Calculated properties

- NbTa₂Hf₃C₆ in C2/m, +2% isotropic strain within the (001) plane: PET-MAD-S 1.6 (machine-learned potential) strain energy per atom 12.79 meV/atom, ⟨σ_∥⟩ (tension positive) 8.641 GPa
- Ni₂Pt₃Ge₂Si₃ in Cmmm: DFT-PBE calculated E_g 0.00 eV
- Cu₃V₄SmO₁₂ in C2/m: PBE+U cell volume per atom 10.3 Å³/atom
- cubic cesium lead tribromide in Pm3̄m: rSCAN effective mass of electrons 0.24 m_e
- ZnCdSSe in P3m1, 4 GPa: DFT-PBE cell volume per atom 23.3 Å³/atom
- sodium nickelate in P2₁/c, +3% isotropic strain within the (001) plane: AM05 calculated E_g 0.00 eV
- ordered GaAs₀.₂₅P₀.₇₅ in P4̄3m: DFT-PBE lattice parameter along the a axis 5.563 Å, calculated density 4.308 g/cm3, mean nearest-neighbour distance 2.402 Å, min. As–1NN distance 2.452 Å, longest center-to-vertex distance in the As coordination polyhedron 2.452 Å
- ordered W₀.₅Mo₀.₅Te₂ in P6̄m2: GW (G₀W₀@PBE) calculated E_g 1.03 eV
- Y₂La in P6̄m2, -1.2% [112̄0] uniaxial strain: DFT-PBE density of states within about 0.2 eV of the Fermi energy 1.893 states/eV per atom, strain energy per atom 0.789 meV/atom, σ_uniaxial (tensile > 0) -0.596 GPa
- Fe2CoPd in P4/mmm: DFT-PBE density of states within about 0.2 eV of the Fermi energy 0.721 states/eV per atom, average electron speed at the Fermi level 3.372 10⁵ m/s, spin polarization near the Fermi level -60.03 %, maximum local spin moment 2.872 Bohr magnetons
- CrWTaN₃ in P3m1: r²SCAN+rVV10 magnetic moment 0.35 μB/atom
- In₃Se₂S, ultrathin sheet: DFT (r2SCAN) (remark: doubtful) ionisation energy 6.37 eV